DFT-LDA predicts that YB6 (Pm-3m) has a density of states within about 0.2 eV of the Fermi level of 0.122 states/eV per atom.